monoclinic NbVO5 (space group Cm), (010) slab, 7.4 Å slab by HSE03 -> IP 7.89 eV
alpha-quartz GeO2 (space group P3221), (0001) surface, 9.6 Å film by DFT-r2SCAN -> IP 8.72 eV
orthorhombic NaCoF4 (space group Cmmm), (010) slab, 14.2 Å slab by DFT-PBEsol -> IP 7.17 eV
elemental silicon-I, (111) slab, 9.4 Å thick hydrogen-passivated film by DFT-PBEsol -> IP 4.79 eV